Simulation summary

Compound, Symmetry, Theory, Static dielectric constant
Ca7H12Cl2, P-6, r²SCAN, 10